First-principles data

## scheelite-type AsO4Y(001), 11.1 Å thick
r2SCAN results
mean nearest-neighbour distance: 1.804 Å
film thickness (nucleus to nucleus): 10.21 Å
closest atom–atom distance: 1.693 Å